Formula  Space group  Case  Theory  Remark  Substitutional energy [eV]
Si2CGe  P-4m2  Bi substituting for Ge, 1 in 8  PET-OMat-S (machine-learned potential)  -  2.02
monoclinic ordered In0.375Al0.625Sb  No. 6  Te incorporated on the Sb sublattice (site 4 of 8), 1 in every 16 substituted  DFT (PBEsol)  doubtful  0.32
δ-HfN  -  Sn incorporated on the Hf sublattice, 1 in every 27 substituted  PET-MAD-S 1.6 (machine-learned potential)  -  5.75
trigonal ordered Cd0.5Hg0.25Zn0.25Te  No. 156  Sb incorporated on the Te sublattice (next to 3 Hg and 1 Zn), 1 in every 16 substituted  SevenNet-l3i5 (machine-learned potential)  -  0.51
monoclinic ordered Hf0.75Zr0.25S1.25Se0.75  No. 6  P incorporated on the S sublattice (site 3 of 5), 1 in every 10 substituted  DFT (PBE)  doubtful: it includes the strain energy of another functional's geometry  2.40
Ge3Si3N8  Pm  C substituting for N (site 6 of 8), 1 in 16  DFT (PBE)  -  2.91
Ti6CN5  P2/m  Pb substituting for Ti (site 2 of 4), 1 in 12  DFT (PBE)  -  9.00
wurtzite AlAs  -  Zn incorporated on the Al sublattice, 1 in every 18 substituted  SevenNet-l3i5 (machine-learned potential)  -  0.61